[r²SCAN] Ba3Pd3Zn (space group Cmcm): L* = 73, a* value = 0.00, CIE 1976 b* coordinate = 3, CIELAB chroma C* = 3
[r²SCAN] HfZrTiPd4As4 (space group Pm): resistivity × MFP, worst axis = 375 ×10⁻¹⁶ Ω m²
[HSE06] Mg3Co3Si8 (space group F-43m): calculated VBM–CBM gap = 0.00 eV
[r²SCAN] CeOs2B2 (space group Fddd): average interband ε₂ between 800 and 2500 nm = 26
[r2SCAN+rVV10] MgHg2Cl6 (space group P-1): E_hull = 35 meV per atom, cohesive energy (E_coh) = 2.51 eV/atom, volumetric mass density = 4.74 g/cc, ΔEf with SOC = -1.266 eV/atom
[r²SCAN] La2Rh4ZnGa3 (space group P-4m2): formation energy per atom = -0.83 eV/atom
[r2SCAN+U] CeSc(BO3)2 (space group R-3): depth of the other spin channel's band edge below the valence band maximum = 2.42 eV, energy of the other spin channel's band edge above the conduction band minimum = 0.69 eV
[r²SCAN] Sr2HfGeO6 (space group P4/mmm): bulk/shear modulus ratio = 1.52, longitudinal elastic wave velocity (vl) = 6.95 km/s, shear sound velocity = 4.12 km/s, mean sound velocity vm = 4.56 km/s, T_Debye = 584 K, theoretical minimum κL = 1.6 W/m-K
[r²SCAN] Ca2Au9Bi (space group R-3m): absorption cross section per particle volume (C_abs/V) for a small sphere immersed in water, 400 to 700 nm = 20 μm²/μm³, absorption cross section per particle volume (C_abs/V) for a small sphere immersed in water, 700 to 1350 nm = 3.9 μm²/μm³
[r²SCAN] Zr5AgPb3 (space group P63/mcm): D(EF) with spin-orbit interaction = 0.82 per eV per atom
[r²SCAN] Zr3CuAl3Ge2 (space group P-62m): absorption cross section per particle volume (C_abs/V) for a small sphere immersed in water, 400 to 700 nm = 11 μm²/μm³, absorption cross section per particle volume (C_abs/V) for a small sphere immersed in water, 700 to 1350 nm = 4.1 μm²/μm³
[r²SCAN] KVO2(SeO4)·3H2O (space group P21): average partial charge on potassium by Bader partitioning = 0.91 e, average partial charge on vanadium by Bader partitioning = 2.30 e, average partial charge on hydrogen by Bader partitioning = 0.63 e, average partial charge on selenium by Bader partitioning = 2.98 e, average partial charge on oxygen by Bader partitioning = -1.11 e
[r²SCAN] NaBa2AgO4 (space group P4/mmm): electron DOS effective mass = 1.3 m_e, electron effective density of states (Nc) at 300 K = 3.7e+19 cm^-3, gap to the next-higher conduction band = 3.29 eV, mh* = 1.9 m_e, mdh* = 2.4 m_e, effective density of states in the valence band at 300 K = 9.1e+19 cm^-3
[r2SCAN+rVV10] C8H34Al2N6O16P4 (space group P-1): Vzz at the Al nucleus = -0.96 ×10²¹ V/m², EFG asymmetry parameter η at the Al site = 0.43, Al quadrupolar coupling constant CQ (absolute value) = 3.41 MHz, position of the highest-frequency peak in the aluminum NQR spectrum = 0.988 MHz
[r²SCAN] ScRhCuSn (space group F-43m): shortest Cu–Sn bond length = 2.77 angstrom, shortest Rh–Sn bond length = 2.77 angstrom, shortest Sc–Rh bond length = 2.77 angstrom
[r²SCAN] Cs4Mg2PbSn (space group Amm2): E_hull = 0.0 meV per atom, cohesive energy (E_coh) = 1.78 eV/atom, volumetric mass density = 3.87 g/cc, ΔEf with SOC = -0.258 eV/atom